Relaxed structures from a DFT study of these cases:
- C on O's site with added F near the interface of amorphous HfO2 on amorphous In2O3
- C on O's site near the interface of amorphous HfO2 on amorphous In2O3

They can include metastable forms and reference structures, such as a clean host or a free molecule. Learned potentials proposed many of the starting structures, and made any amorphous part.

A periodic cell (CHf40In52O157, charge +4), relaxed in r2SCAN:
250
Lattice="11 0 0 0 11 0 0 0 26.2338" pbc="T T T"
O 10.902 9.515 0.018
Hf 5.378 5.497 0.134
Hf 7.744 8.225 0.244
O 9.521 7.205 0.292
O 5.828 9.517 0.266
O 1.101 0.865 0.537
In 9.803 0.227 0.617
O 10.902 4.615 0.554
O 3.788 6.538 0.586
O 7.713 0.896 0.746
In 1.728 5.753 0.747
O 2.714 3.726 0.964
O 2.796 9.739 1.115
In 0.783 2.879 1.335
In 5.72 0.391 1.393
In 4.319 8.364 1.431
O 3.798 1.341 1.601
O 8.685 9.429 1.712
O 9.938 1.964 1.866
O 5.562 4.691 1.938
O 6.581 7.511 1.857
In 10.705 8.43 1.919
In 7.964 2.82 1.968
O 1.47 7.375 2.165
In 2.148 0.202 2.444
O 6.119 2.084 2.655
In 4.232 3.142 2.685
O 8.319 4.673 2.944
O 1.146 4.871 2.921
O 0.217 10.27 3.132
O 1.393 2.009 3.265
In 6.616 5.898 3.255
In 7.37 9.081 3.317
O 5.589 10.235 3.274
O 4.216 7.604 3.42
In 10.2 5.33 3.452
O 9.947 7.435 3.653
In 2.387 6.538 3.836
In 10.338 1.416 3.888
O 8.3 1.957 4.074
O 3.58 4.548 4.213
O 2.684 10.653 4.525
In 6.381 0.972 4.553
In 1.653 3.628 4.639
O 7.116 7.449 4.602
O 4.378 2.03 4.68
O 10.495 3.471 4.707
In 4.208 9.164 4.83
O 7.855 10.343 4.934
In 0.843 9.671 5.086
O 6.466 4.905 5.17
In 8.339 3.602 5.388
O 2.258 8.12 5.379
O 9.27 5.513 5.615
O 1.448 5.607 5.629
In 9.084 7.551 5.563
O 10.652 0.478 5.728
In 4.851 3.744 5.834
In 3.224 0.941 6.151
O 6.751 2.424 6.229
O 5.118 10.781 6.248
O 1.814 2.579 6.48
In 6.216 6.57 6.464
O 10.426 8.898 6.497
O 4.667 8.01 6.598
In 8.945 10.491 6.657
In 10.836 4.937 6.891
In 2.732 6.756 7.052
O 7.67 8.069 7.096
O 4.561 5.346 7.329
O 9.736 3.095 7.387
In 0.288 1.519 7.508
O 4.222 2.438 7.512
O 1.888 10.905 7.611
In 6.009 1.401 7.85
In 5.737 9.382 7.872
O 7.413 10.814 8.129
O 1.595 4.998 8.161
O 10.17 6.494 8.209
O 7.495 5.217 8.25
O 10.117 10.972 8.466
In 2.806 3.458 8.612
In 0.378 9.183 8.563
O 1.769 7.66 8.663
In 8.29 7.151 8.883
O 4.708 0.014 9.06
In 8.613 3.49 9.119
O 6.061 7.716 9.151
In 5.725 4.931 9.301
O 1.349 2.103 9.398
O 6.593 2.659 9.498
In 2.624 0.314 9.609
In 0.639 6.016 9.687
O 9.44 8.683 9.83
In 8.605 10.78 10.007
O 4.007 4.276 10.109
O 10.181 4.45 10.125
O 1.378 9.884 10.421
O 9.171 1.915 10.624
In 5.53 1.038 10.829
O 6.644 10.15 10.884
In 0.201 2.889 11.061
In 5.668 8.248 11.118
C 7.06 5.614 11.152
O 7.536 6.823 11.227
O 3.528 1.257 11.286
O 3.781 7.265 11.295
O 1.625 4.643 11.452
O 0.545 7.127 11.45
In 2.103 8.525 11.796
O 7.574 4.741 11.905
In 3.624 5.276 11.941
In 9.761 8.267 11.879
O 9.024 10.28 12.041
In 8.197 2.63 12.404
O 6.644 1.303 12.503
O 0.824 1.755 12.749
In 0.398 5.54 12.946
In 2.952 2.275 13.046
O 10.001 3.937 13.021
O 4.473 3.701 13.07
O 5.859 8.692 13.137
In 7.147 10.337 13.196
O 0.261 9.069 13.3
O 9.623 6.889 13.425
O 3.164 9.053 13.469
In 10.306 10.911 13.562
O 9.234 1.651 14.007
In 8.503 5.266 14.055
O 3.976 6.066 14.109
O 7.245 3.494 14.236
O 1.565 3.987 14.181
O 3.636 1.021 14.544
Hf 0.09 2.696 14.627
O 6.64 5.99 14.645
O 8.851 9.449 14.608
Hf 4.553 8.101 14.688
In 2.256 10.425 14.738
Hf 5.344 4.309 14.847
O 0.767 6.425 14.824
O 6.895 0.343 15.117
O 0.541 0.599 15.136
Hf 10.508 8.078 15.152
O 9.589 3.75 15.623
Hf 2.446 5.536 15.573
Hf 7.907 2.131 15.682
O 1.245 8.881 15.713
O 6.242 8.464 15.752
O 3.559 3.837 15.883
O 3.892 9.749 15.994
O 9.035 6.405 16.11
Hf 4.894 0.606 16.19
O 5.883 2.588 16.24
O 3.385 7.211 16.302
Hf 8.065 10.007 16.486
O 9.167 0.781 16.563
O 0.819 2.532 16.596
Hf 7.021 6.834 16.563
O 5.621 5.31 16.783
O 9.986 9.19 16.879
Hf 0.112 0.808 17.429
Hf 9.32 4.725 17.39
O 1.797 5.074 17.399
Hf 2.288 8.53 17.413
O 8.03 3.176 17.52
O 6.26 10.727 17.455
O 3.603 1.135 17.578
Hf 2.553 3.118 17.666
O 7.759 8.341 17.763
O 1.458 10.382 17.918
Hf 6.223 3.947 18.065
O 0.689 7.471 18.11
O 7.631 5.589 18.291
O 4.388 3.369 18.55
O 10.622 4.469 18.792
O 8.507 10.341 18.787
O 1.492 1.683 18.922
Hf 9.968 8.609 18.884
O 10.075 1.567 19.028
Hf 6.568 9.666 19.126
O 3.191 9.039 19.201
Hf 2.92 0.137 19.403
Hf 1.229 5.832 19.399
O 5.823 7.826 19.405
O 2.128 3.886 19.635
O 3.159 6.284 19.595
O 9.028 7.204 19.9
O 4.968 10.731 19.886
O 6.083 4.478 20.101
Hf 0.232 2.932 20.155
Hf 7.109 6.409 20.297
O 10.5 9.917 20.288
Hf 8.941 0.58 20.421
Hf 4.074 3.635 20.526
O 7.199 1.782 20.563
O 0.473 7.442 20.63
Hf 4.028 7.667 20.576
O 3.636 1.674 20.796
O 7.198 10.213 21.038
O 0.297 4.911 21.184
O 1.931 10.714 21.204
O 9.577 2.474 21.332
O 8.438 5.11 21.273
Hf 5.632 0.752 21.542
O 5.473 6.679 21.615
Hf 7.465 3.458 21.821
Hf 0.85 9.083 21.78
Hf 9.884 6.521 21.858
O 1.076 2.451 21.993
O 3.197 4.718 21.952
O 7.812 7.563 22.007
O 5.372 2.828 22.135
O 2.759 8.002 22.1
O 9.312 0.117 22.369
O 10.007 8.514 22.66
O 4.255 10.873 22.705
Hf 2.486 1.046 22.812
Hf 8.047 9.552 22.89
Hf 1.312 4.431 23.034
O 6.491 4.758 23.193
Hf 10.234 1.759 23.288
O 0.558 6.418 23.253
O 6.769 0.295 23.474
O 8.221 2.735 23.486
Hf 6.606 6.756 23.487
Hf 4.448 4.372 23.556
O 6.195 8.786 23.685
O 0.821 0.546 23.8
O 2.981 2.812 23.786
O 9.078 6.284 23.92
O 1.163 8.985 23.864
O 10.769 3.627 24.056
Hf 2.641 7.285 24.091
O 4.674 6.351 24.186
O 2.534 5.219 24.449
Hf 5.043 10.286 24.531
Hf 10.468 7.862 24.714
O 3.158 0.43 24.834
O 8.604 9.053 24.816
O 3.536 8.902 24.948
O 9.352 1.083 25.006
Hf 7.43 1.762 25.081
In 9.408 4.741 25.341
O 4.973 3.805 25.439
Hf 1.792 10.12 25.549
O 5.492 1.111 25.563
O 6.89 6.579 25.584
O 1.254 7.298 25.634
In 3.53 2.236 25.859
O 7.874 3.546 26.135

A periodic cell (CHf40In52O157, charge +4), relaxed in r2SCAN:
250
Lattice="11 0 0 0 11 0 0 0 26.2338" pbc="T T T"
O 10.904 9.511 0.022
Hf 5.404 5.484 0.157
Hf 7.752 8.22 0.249
O 9.53 7.207 0.303
O 5.832 9.509 0.272
O 1.103 0.857 0.544
O 10.95 4.595 0.494
In 9.824 0.234 0.609
O 3.811 6.519 0.598
O 7.724 0.89 0.747
In 1.747 5.746 0.702
O 2.734 3.713 0.97
O 2.804 9.713 1.121
In 5.727 0.378 1.391
In 0.792 2.886 1.354
In 4.335 8.346 1.451
O 3.8 1.317 1.599
O 8.675 9.407 1.732
O 6.564 7.483 1.847
O 9.941 1.967 1.87
O 5.581 4.661 1.946
In 10.697 8.406 1.925
In 7.965 2.817 1.971
O 1.463 7.34 2.148
In 2.147 0.183 2.444
O 6.116 2.069 2.659
In 4.222 3.125 2.669
O 8.367 4.702 2.838
O 1.123 4.834 2.917
O 0.212 10.255 3.121
In 6.668 5.863 3.242
O 1.398 1.99 3.275
In 7.36 9.066 3.331
O 5.578 10.218 3.284
O 4.201 7.596 3.442
In 10.201 5.321 3.508
O 9.994 7.44 3.713
In 2.372 6.516 3.825
In 10.336 1.411 3.885
O 8.296 1.966 4.086
O 3.568 4.52 4.195
In 6.375 0.962 4.544
O 2.662 10.633 4.54
In 1.645 3.611 4.647
O 7.135 7.419 4.592
O 4.354 1.986 4.692
O 10.494 3.446 4.738
In 4.181 9.148 4.857
O 7.822 10.336 4.954
O 6.486 4.848 5.146
In 0.812 9.641 5.073
O 2.24 8.1 5.381
In 8.352 3.54 5.485
O 9.251 5.482 5.621
O 1.422 5.592 5.621
In 9.089 7.525 5.613
O 10.655 0.477 5.723
In 4.837 3.708 5.798
In 3.184 0.926 6.169
O 6.715 2.373 6.244
O 5.077 10.757 6.296
In 6.204 6.533 6.412
O 1.812 2.581 6.504
O 10.402 8.911 6.513
O 4.657 7.979 6.632
In 8.943 10.511 6.657
In 10.829 4.922 6.917
In 2.694 6.75 7.055
O 7.62 7.99 7.111
O 4.554 5.316 7.246
O 9.684 3.099 7.396
In 0.274 1.535 7.518
O 4.227 2.497 7.587
O 1.88 10.924 7.643
In 5.939 1.279 7.816
In 5.75 9.311 7.909
O 7.404 10.755 8.136
O 1.617 5.022 8.164
O 10.145 6.483 8.187
O 7.427 5.167 8.277
O 10.099 0.027 8.45
O 1.727 7.676 8.649
In 0.362 9.224 8.586
In 2.742 3.442 8.693
In 8.281 7.113 8.917
In 5.651 4.557 9.028
O 4.698 10.95 9.126
In 8.608 3.511 9.192
O 6.182 7.785 9.313
O 1.313 2.092 9.434
O 6.547 2.559 9.426
In 2.629 0.317 9.651
In 0.635 6.046 9.697
O 9.468 8.741 9.77
In 8.605 10.841 9.996
O 4.019 4.362 10.134
O 10.245 4.451 10.053
O 1.369 9.901 10.449
O 9.134 1.951 10.648
In 5.553 1.136 10.871
O 6.639 10.274 10.975
In 0.185 2.928 11.118
O 8.069 6.671 11.097
In 5.554 8.434 11.146
O 7.437 4.54 11.19
O 3.753 7.371 11.167
O 3.545 1.405 11.255
O 1.598 4.674 11.471
O 0.535 7.13 11.49
C 7.757 5.634 11.772
In 9.784 8.318 11.819
In 3.545 5.404 11.947
In 2.103 8.549 11.853
O 9.068 10.317 11.999
In 8.208 2.802 12.473
O 6.664 1.441 12.564
O 0.871 1.707 12.756
O 10.074 3.856 12.911
In 0.283 5.561 13.011
In 2.976 2.367 13.053
O 6.039 8.622 13.141
O 4.436 3.868 13.152
In 7.209 10.421 13.196
O 0.347 9.143 13.254
In 10.399 0.009 13.431
O 3.345 9.229 13.361
O 9.609 7.046 13.471
O 3.389 6.391 13.867
O 9.229 1.664 13.999
In 7.941 5.843 13.986
O 1.532 4.026 14.183
O 7.293 3.74 14.317
O 3.685 1.111 14.56
Hf 0.1 2.69 14.633
Hf 4.602 8.055 14.628
O 8.904 9.549 14.565
O 5.957 6.198 14.713
In 2.332 10.485 14.687
Hf 5.315 4.197 14.991
O 0.533 6.366 15.005
O 6.914 0.349 15.126
O 0.549 0.573 15.126
Hf 10.579 8.214 15.069
Hf 2.355 5.589 15.529
O 1.376 8.863 15.613
Hf 7.973 2.153 15.671
O 9.66 3.63 15.701
O 6.314 8.529 15.787
O 3.513 3.895 15.883
O 8.545 6.255 16.029
O 3.934 9.735 15.959
Hf 4.936 0.568 16.195
O 5.915 2.541 16.24
O 3.504 7.16 16.312
Hf 8.088 9.984 16.453
O 9.177 0.775 16.564
O 0.92 2.497 16.569
Hf 6.758 6.907 16.837
O 10.019 9.154 16.833
O 5.661 5.145 16.899
Hf 9.261 4.725 17.331
Hf 0.144 0.816 17.407
O 1.813 5.092 17.411
Hf 2.347 8.528 17.357
O 8.06 3.136 17.543
O 6.294 10.717 17.487
O 3.647 1.111 17.588
Hf 2.564 3.147 17.674
O 7.855 8.33 17.8
O 1.47 10.372 17.874
O 0.732 7.497 18.079
Hf 6.285 3.85 18.2
O 7.625 5.534 18.412
O 4.404 3.327 18.58
O 10.604 4.495 18.739
O 8.536 10.342 18.777
O 1.511 1.687 18.918
Hf 9.998 8.606 18.88
O 10.094 1.57 19.015
O 3.216 9.05 19.133
Hf 6.61 9.634 19.122
O 5.839 7.723 19.188
Hf 2.938 0.137 19.374
Hf 1.225 5.843 19.361
O 2.129 3.896 19.637
O 3.152 6.301 19.594
O 9.024 7.237 19.924
O 4.98 10.64 19.926
Hf 0.22 2.954 20.127
O 6.058 4.46 20.192
Hf 7.125 6.398 20.33
O 10.512 9.932 20.28
Hf 8.959 0.58 20.402
O 7.186 1.785 20.529
Hf 4.062 3.607 20.547
Hf 4.027 7.709 20.516
O 0.459 7.464 20.591
O 3.662 1.643 20.787
O 7.227 10.194 21.031
O 0.292 4.922 21.165
O 1.947 10.708 21.185
O 9.572 2.477 21.319
O 8.453 5.102 21.279
Hf 5.646 0.725 21.551
O 5.492 6.809 21.568
Hf 7.458 3.453 21.818
Hf 0.857 9.09 21.764
Hf 9.898 6.525 21.852
O 1.086 2.458 21.962
O 3.213 4.73 21.959
O 7.835 7.551 22.039
O 2.763 8.015 22.05
O 5.37 2.794 22.173
O 9.314 0.124 22.359
O 10.019 8.522 22.661
O 4.256 10.873 22.715
Hf 2.484 1.039 22.799
Hf 8.068 9.552 22.891
Hf 1.319 4.431 23.014
O 6.467 4.795 23.139
O 0.604 6.437 23.216
Hf 10.238 1.764 23.271
O 6.777 0.298 23.465
O 8.213 2.75 23.49
Hf 6.576 6.783 23.491
Hf 4.446 4.364 23.566
O 6.203 8.805 23.686
O 0.816 0.553 23.776
O 2.975 2.807 23.783
O 1.176 8.995 23.848
O 9.137 6.282 23.933
O 10.77 3.633 24.02
Hf 2.639 7.284 24.046
O 4.654 6.362 24.147
O 2.526 5.217 24.455
Hf 5.039 10.284 24.534
Hf 10.477 7.863 24.71
O 3.148 0.42 24.839
O 8.609 9.049 24.822
O 3.542 8.891 24.931
O 9.358 1.087 24.997
Hf 7.434 1.756 25.078
In 9.418 4.721 25.332
O 4.979 3.807 25.445
O 5.494 1.107 25.564
O 6.89 6.579 25.569
O 1.273 7.319 25.617
Hf 1.805 10.09 25.557
In 3.526 2.224 25.855
O 7.873 3.542 26.13

A periodic cell (CHf40In52O157), relaxed in r2SCAN:
250
Lattice="11 0 0 0 11 0 0 0 26.2338" pbc="T T T"
O 10.892 9.468 0.026
O 9.538 7.108 0.242
Hf 7.715 8.131 0.2
O 5.908 9.446 0.186
Hf 5.548 5.488 0.302
O 0.006 4.553 0.423
O 3.888 6.481 0.547
O 1.073 0.809 0.58
In 1.823 5.679 0.577
In 9.855 0.213 0.652
O 7.752 0.839 0.762
O 2.728 3.661 1.009
O 2.82 9.634 1.141
In 5.739 0.298 1.376
In 0.771 2.887 1.421
In 4.404 8.3 1.504
O 3.792 1.251 1.607
O 6.47 7.178 1.645
O 8.653 9.256 1.695
O 9.899 1.971 1.924
In 10.708 8.277 1.904
In 7.909 2.829 2.038
O 5.593 4.524 2.054
O 1.482 7.192 2.089
In 2.119 0.119 2.457
O 6.12 1.907 2.7
In 4.212 3.019 2.731
O 8.273 4.743 2.848
O 1.004 4.695 2.942
O 5.472 9.887 3.006
O 0.181 10.148 3.049
O 1.353 1.914 3.292
In 7.394 9.079 3.315
In 6.505 5.842 3.407
O 4.23 7.346 3.425
In 10.115 5.246 3.601
In 2.327 6.373 3.794
O 10.082 7.381 3.762
In 10.272 1.437 3.941
O 8.242 2.054 4.166
O 3.525 4.438 4.209
O 7.164 7.455 4.499
O 2.628 10.529 4.499
In 6.351 0.944 4.653
O 4.349 1.937 4.695
In 1.614 3.533 4.673
In 4.149 8.961 4.777
O 7.864 10.406 4.844
O 10.466 3.398 4.876
In 0.759 9.561 5.02
O 2.196 8.007 5.283
O 6.406 4.856 5.363
O 9.169 5.43 5.638
O 1.343 5.527 5.61
In 9.014 7.476 5.615
O 10.666 0.459 5.705
In 8.281 3.489 5.692
In 4.774 3.61 5.914
O 5.077 10.544 5.96
In 3.211 0.774 6.173
O 6.654 2.279 6.365
O 1.851 2.482 6.442
O 10.348 8.897 6.473
O 4.609 7.783 6.57
In 8.957 10.533 6.632
In 10.775 4.867 6.924
In 6.096 6.296 6.914
In 2.629 6.676 7.005
O 7.58 7.896 7.083
O 4.212 5.146 7.323
O 9.588 3.152 7.536
In 0.32 1.584 7.552
O 4.18 2.227 7.56
O 1.829 10.858 7.614
In 5.715 9.284 7.661
O 7.39 10.673 7.993
In 5.974 1.26 8.106
O 1.522 4.916 8.204
O 10.053 6.427 8.158
O 10.075 0.144 8.414
In 2.995 3.574 8.633
O 7.214 5.324 8.591
O 1.654 7.644 8.563
In 0.429 9.332 8.559
O 4.633 10.726 8.798
In 8.332 7.279 8.983
O 6.046 7.749 9.1
O 1.479 2.142 9.377
In 8.482 3.677 9.394
In 2.789 0.329 9.593
O 6.816 2.378 9.576
In 0.556 6.062 9.644
O 9.62 8.874 9.687
In 8.617 0.018 9.999
In 5.785 5.616 10.15
O 4.354 3.956 10.208
O 10.157 4.563 10.25
O 1.418 10 10.401
O 9.299 1.986 10.708
O 6.753 10.547 10.819
O 3.852 7.92 10.924
In 0.244 2.855 11.043
In 5.946 8.682 10.953
O 7.881 7.381 11.138
In 5.429 2.309 11.185
O 3.625 1.252 11.305
O 7.297 4.447 11.441
O 1.548 4.566 11.4
O 0.569 7.142 11.427
C 4.488 6.894 11.663
In 9.748 8.363 11.777
In 2.02 8.648 11.825
In 3.461 5.022 12.028
O 9.061 10.36 12.063
In 8.344 2.85 12.521
O 6.715 1.607 12.594
O 0.831 1.566 12.755
In 7.751 6.017 12.753
In 0.244 5.531 12.888
O 4.523 3.402 13.006
O 10.196 3.767 12.973
O 6.011 8.911 13.022
In 2.882 2.054 13.124
In 7.127 10.648 13.066
O 9.548 6.872 13.344
O 0.309 9.055 13.259
O 3.184 8.818 13.537
In 10.387 10.905 13.553
O 9.268 1.618 14.073
O 1.668 3.838 14.132
Hf 4.78 7.666 14.139
O 3.951 5.682 14.175
O 6.44 6.143 14.309
O 7.294 3.63 14.369
O 3.718 0.82 14.551
Hf 0.138 2.638 14.634
O 8.945 9.389 14.685
Hf 5.343 4.177 14.828
O 0.754 6.326 14.761
In 2.316 10.239 14.793
O 6.963 0.352 15.135
O 0.616 0.518 15.186
Hf 10.441 7.974 15.185
Hf 2.425 5.452 15.557
O 5.955 8.328 15.588
Hf 7.964 2.198 15.682
O 9.739 3.62 15.745
O 1.178 8.8 15.763
O 3.581 3.721 15.928
O 9.083 6.488 16.128
O 3.347 7.148 16.165
Hf 4.914 0.555 16.26
O 5.909 2.553 16.295
Hf 7.042 6.88 16.367
O 3.682 9.901 16.426
Hf 8.165 10.059 16.489
O 9.233 0.789 16.627
O 0.953 2.469 16.603
O 5.742 5.289 16.591
O 9.953 9.047 16.975
Hf 9.361 4.779 17.304
Hf 2.436 8.504 17.328
Hf 0.167 0.801 17.444
O 1.842 5.031 17.429
O 8.063 3.224 17.541
O 6.341 10.795 17.48
O 7.484 8.402 17.587
O 3.675 1.204 17.692
Hf 2.61 3.078 17.693
Hf 6.265 3.996 18.009
O 0.793 7.401 18.116
O 1.323 10.273 18.087
O 7.599 5.662 18.218
O 4.423 3.517 18.562
O 10.629 4.479 18.769
O 8.586 10.243 18.832
O 1.507 1.649 18.965
O 10.091 1.563 19.048
Hf 10.258 8.629 18.963
Hf 6.618 9.655 19.095
O 3.202 8.978 19.227
Hf 2.931 0.1 19.39
Hf 1.28 5.806 19.361
O 5.853 7.851 19.465
O 3.23 6.195 19.646
O 2.145 3.854 19.674
O 9.087 7.271 19.824
O 4.984 10.702 19.882
Hf 0.24 2.941 20.138
O 6.189 4.46 20.086
Hf 7.182 6.411 20.209
Hf 8.974 0.556 20.432
O 10.566 9.989 20.412
Hf 4.116 3.686 20.536
O 7.233 1.782 20.585
O 0.513 7.511 20.602
Hf 4.065 7.642 20.564
O 3.704 1.699 20.757
O 7.214 10.231 21.042
O 0.315 4.945 21.176
O 2.016 10.728 21.24
O 9.6 2.489 21.344
O 8.479 5.141 21.265
Hf 5.635 0.769 21.494
O 5.525 6.592 21.548
Hf 7.494 3.476 21.811
Hf 9.923 6.555 21.834
Hf 0.912 9.118 21.817
O 1.109 2.477 21.996
O 3.216 4.709 22.011
O 7.851 7.579 21.972
O 5.399 2.85 22.134
O 2.816 8.033 22.095
O 9.297 0.145 22.405
O 10.044 8.532 22.668
O 4.297 10.942 22.735
Hf 2.504 1.069 22.835
Hf 8.057 9.556 22.885
Hf 1.33 4.451 23.026
O 6.519 4.743 23.213
O 0.661 6.469 23.202
Hf 10.25 1.784 23.29
Hf 6.568 6.76 23.386
O 6.816 0.273 23.543
O 8.219 2.721 23.495
Hf 4.487 4.371 23.614
O 6.177 8.789 23.605
O 0.829 0.568 23.778
O 3.03 2.805 23.832
O 9.206 6.271 23.873
O 1.197 9.019 23.869
O 10.758 3.666 24.006
O 4.632 6.39 24.034
Hf 2.678 7.285 24.054
O 2.513 5.213 24.52
Hf 5.07 10.279 24.528
Hf 10.493 7.858 24.695
O 8.596 8.993 24.802
O 3.154 0.405 24.881
O 3.567 8.895 24.925
O 9.408 1.114 25.045
Hf 7.473 1.736 25.101
In 9.406 4.766 25.36
O 6.938 6.507 25.438
O 4.991 3.861 25.512
O 5.51 1.112 25.594
O 1.301 7.348 25.618
Hf 1.828 10.051 25.603
In 3.569 2.224 25.89
O 7.871 3.545 26.168

A periodic cell (CHf40In52O157, charge +4), relaxed in r2SCAN:
250
Lattice="11 0 0 0 11 0 0 0 26.2338" pbc="T T T"
O 10.885 9.503 0.035
Hf 5.68 5.395 0.315
O 9.546 7.161 0.299
Hf 7.739 8.139 0.266
O 5.82 9.425 0.317
O 0.04 4.548 0.439
In 1.862 5.657 0.498
O 3.97 6.348 0.484
In 9.858 0.254 0.617
O 1.084 0.843 0.566
O 7.749 0.866 0.757
O 2.773 3.651 0.994
O 2.757 9.664 1.095
In 4.227 8.226 1.306
In 5.75 0.286 1.435
In 0.81 2.896 1.449
O 3.813 1.237 1.616
O 6.59 7.079 1.637
O 8.643 9.274 1.776
O 9.952 1.951 1.925
In 10.757 8.288 1.896
In 7.959 2.781 2.043
O 1.548 7.185 2.034
O 5.675 4.473 2.062
In 2.134 0.131 2.436
O 6.128 1.939 2.713
In 4.228 3.024 2.712
O 1.109 4.684 2.947
O 8.445 4.662 2.873
O 0.233 10.144 3.08
O 1.416 1.904 3.333
In 6.735 5.798 3.301
O 4.235 7.504 3.304
In 7.478 9.095 3.449
O 5.643 10.138 3.352
In 10.257 5.259 3.624
In 2.403 6.385 3.755
O 10.201 7.413 3.82
In 10.337 1.375 3.944
O 8.303 1.945 4.128
O 3.557 4.486 4.183
O 2.689 10.511 4.513
In 6.37 0.932 4.616
O 7.269 7.39 4.569
O 4.314 1.983 4.738
In 1.668 3.526 4.716
In 4.222 9.03 4.74
O 10.532 3.35 4.846
In 0.823 9.488 5.006
O 7.858 10.359 5.041
O 6.497 4.845 5.177
O 2.306 7.968 5.308
In 8.353 3.489 5.561
O 1.368 5.512 5.612
O 10.713 0.383 5.73
O 9.275 5.399 5.651
In 9.211 7.433 5.719
In 4.819 3.738 5.798
In 3.169 0.793 6.134
O 6.69 2.376 6.245
O 5.107 10.855 6.333
In 6.274 6.542 6.452
O 4.796 8.069 6.528
O 10.498 8.87 6.547
O 1.916 2.473 6.568
In 8.995 10.433 6.724
In 10.827 4.822 6.993
In 2.675 6.665 7.018
O 4.51 5.442 7.148
O 7.74 7.938 7.154
O 9.673 2.99 7.416
In 0.304 1.458 7.525
O 4.396 2.778 7.741
O 1.911 10.84 7.685
In 5.937 1.291 7.824
In 5.765 9.341 7.909
O 7.359 5.049 8.11
O 10.181 6.498 8.146
O 1.644 4.964 8.159
O 7.425 10.766 8.155
O 10.134 10.963 8.495
In 0.392 9.161 8.61
O 1.781 7.63 8.65
In 2.719 3.393 8.818
In 5.572 4.42 8.863
In 8.289 6.982 8.995
O 4.693 10.986 9.121
In 8.579 3.459 9.201
O 6.189 7.831 9.27
O 1.308 2.006 9.454
O 6.592 2.508 9.464
In 2.625 0.237 9.698
In 0.673 6.024 9.695
O 9.444 8.713 9.819
O 10.312 4.393 9.87
In 8.598 10.842 10.021
O 4.038 4.405 10.136
O 1.353 9.833 10.528
O 9.152 1.931 10.687
In 5.55 1.132 10.853
C 7.703 5.913 10.937
O 6.65 10.278 11.006
In 0.172 2.939 11.078
O 7.68 4.634 11.056
O 3.541 1.406 11.241
O 3.84 7.401 11.222
In 5.702 8.341 11.185
O 1.572 4.677 11.424
O 0.542 7.109 11.515
O 7.17 6.646 11.83
In 9.86 8.368 11.822
In 3.525 5.435 11.922
In 2.149 8.465 11.924
O 9.054 10.33 12.069
O 6.65 1.53 12.527
In 8.189 2.939 12.494
O 0.917 1.708 12.71
O 10.119 3.803 12.832
In 2.985 2.35 13.039
In 0.176 5.568 13.024
O 4.342 3.898 13.119
In 10.549 0.121 13.231
O 6.093 8.716 13.234
In 7.196 10.573 13.184
O 0.268 9.143 13.32
O 9.453 7.054 13.384
O 3.339 9.324 13.366
O 2.983 6.555 13.74
O 9.231 1.644 13.957
In 7.488 7.221 14.134
O 1.481 4.032 14.168
O 5.606 6.186 14.238
O 7.215 3.655 14.288
O 3.699 1.134 14.584
Hf 0.068 2.684 14.624
Hf 4.4 7.994 14.611
O 8.667 9.232 14.703
In 2.326 10.52 14.745
Hf 5.365 4.268 14.86
O 0.37 6.346 15.043
O 6.933 0.379 15.144
O 0.527 0.567 15.074
Hf 10.535 8.218 15.127
Hf 2.263 5.561 15.47
Hf 7.947 2.251 15.631
O 9.66 3.684 15.635
O 1.37 8.845 15.597
O 6.194 8.229 15.749
O 3.537 3.978 15.852
O 3.911 9.729 15.994
O 8.507 6.466 16.102
Hf 4.947 0.604 16.2
O 5.92 2.541 16.319
O 3.431 7.127 16.26
O 9.197 0.879 16.542
O 0.927 2.478 16.539
Hf 8.156 10.136 16.509
O 5.819 5.224 16.728
O 10.126 9.418 16.876
Hf 9.271 4.845 17.214
Hf 6.755 7.019 17.177
Hf 2.342 8.536 17.339
Hf 0.138 0.808 17.406
O 1.74 5.104 17.361
O 8.084 3.237 17.48
O 6.266 10.631 17.456
O 3.689 1.168 17.605
Hf 2.566 3.194 17.635
O 7.987 8.471 17.826
O 1.531 10.41 17.845
O 0.667 7.533 18.02
Hf 6.288 3.904 18.107
O 4.392 3.458 18.536
O 7.652 5.547 18.465
O 10.561 4.551 18.689
O 8.492 10.502 18.794
O 1.523 1.726 18.899
Hf 10.013 8.658 18.883
O 10.109 1.6 19.02
O 5.902 7.729 19.049
O 3.267 9.122 19.065
Hf 6.642 9.688 19.162
Hf 1.178 5.873 19.309
Hf 2.957 0.192 19.352
O 3.096 6.413 19.475
O 2.125 3.953 19.6
O 8.972 7.331 19.95
O 5.005 10.653 19.959
Hf 0.218 3.002 20.091
O 6.072 4.465 20.168
O 10.508 9.998 20.267
Hf 8.973 0.643 20.436
Hf 7.163 6.383 20.388
Hf 3.982 7.787 20.442
Hf 4.086 3.64 20.524
O 0.42 7.534 20.519
O 7.194 1.81 20.569
O 3.701 1.682 20.757
O 0.287 4.962 21.123
O 7.249 10.219 21.075
O 1.948 10.764 21.167
O 9.586 2.517 21.333
O 8.496 5.115 21.284
O 5.495 6.955 21.436
Hf 5.663 0.761 21.585
Hf 0.846 9.147 21.735
Hf 7.453 3.49 21.832
O 1.11 2.504 21.926
O 3.225 4.758 21.929
Hf 9.922 6.557 21.858
O 2.746 8.118 21.959
O 7.845 7.53 22.115
O 5.376 2.824 22.193
O 9.329 0.158 22.397
O 10.021 8.555 22.651
O 4.251 10.928 22.738
Hf 2.479 1.088 22.793
Hf 8.088 9.58 22.919
Hf 1.339 4.458 22.967
O 6.421 4.902 23.03
O 0.744 6.512 23.076
Hf 10.24 1.819 23.287
Hf 6.401 6.896 23.434
O 6.785 0.37 23.503
O 8.197 2.829 23.531
Hf 4.439 4.405 23.579
O 6.176 8.908 23.646
O 0.819 0.623 23.785
O 2.997 2.839 23.775
O 1.167 9.066 23.818
O 9.37 6.27 23.944
O 4.501 6.468 23.875
O 10.788 3.685 23.979
Hf 2.592 7.327 23.955
O 2.497 5.229 24.477
Hf 5.016 10.328 24.55
Hf 10.479 7.896 24.707
O 8.593 9.028 24.839
O 3.142 0.457 24.86
O 3.527 8.916 24.918
O 9.369 1.167 25.027
Hf 7.434 1.794 25.11
O 5.049 3.85 25.432
In 9.455 4.735 25.368
O 6.908 6.569 25.394
Hf 1.785 10.12 25.547
O 5.508 1.1 25.627
O 1.28 7.343 25.574
In 3.584 2.241 25.87
O 7.831 3.621 26.196
